Formula  Space group  Method  Average volume per atom [Å³/atom]
Li2LaAlO4  P3121  hybrid DFT (HSE06)  11.4